PtIn2I8 in C2/m by r2SCAN+rVV10 → energy above the convex hull 55 meV/atom, atomization energy per atom 2.54 eV per atom, density ρ 5.22 g/cc, formation energy with SOC -0.423 eV per atom
Y5Ru2Te2 in Cmce by r2SCAN+rVV10 → calculated E_gap 0.00 eV